{"formula": "gaseous AsHF", "case": "name: fluorohydridoarsenic", "xc": "ωB97X-D3(BJ)", "Hirshfeld charge on the As atom [e]": 0.24, "Hirshfeld charge on the H atom [e]": -0.03, "Hirshfeld charge on the F atom [e]": -0.21, "Hirshfeld spin population on the As atom": 0.90, "Hirshfeld spin population on the H atom": 0.03, "Hirshfeld spin population on the F atom": 0.08}
{"formula": "single gas-phase pair of neutral Be and Mo atoms", "case": "lowest-energy electronic solution found, vs. two non-interacting atoms", "xc": "scalar-relativistic ωB97M-V", "remark": "not checked against measurements", "interaction energy (0.1 Å apart) [eV]": 11418.0, "interaction energy (0.125 Å apart) [eV]": 7864.6, "interaction energy (0.15 Å apart) [eV]": 5683.7, "interaction energy (0.2 Å apart) [eV]": 3319.5, "interaction energy (0.25 Å apart) [eV]": 2157.6, "interaction energy (0.3 Å apart) [eV]": 1472.0}
{"formula": "amorphous 1:3:2 indium-gallium-zinc oxide", "case": "Zn atom (bonded to 4 O at 1.92 to 2.03 Å), defect-free, melt-quenched sample 5", "xc": "r²SCAN with semicore states", "remark": "such values missed their lab check; a learned potential made the glass", "quadrupole coupling C_Q of ⁶⁷Zn [MHz]": -15.8}
{"formula": "Lu5In3", "sg": "P63/mcm", "case": "geometry optimized at the r²SCAN level", "xc": "HSE06 + Boltzmann transport with a constant mean free path", "remark": "not checked against measurements; a lower, magnetic state may exist", "transverse orbital magnetoresistance Δρ/ρ (averaged over three axes, with field times mean free path at 100 T nm) [%]": 3.9, "transverse orbital magnetoresistance Δρ/ρ (averaged over three axes, with field times mean free path at 1000 T nm) [%]": 99, "longitudinal orbital magnetoresistance Δρ/ρ (averaged over three axes, with field times mean free path at 100 T nm) [%]": 1.8, "longitudinal orbital magnetoresistance Δρ/ρ (averaged over three axes, with field times mean free path at 1000 T nm) [%]": 28}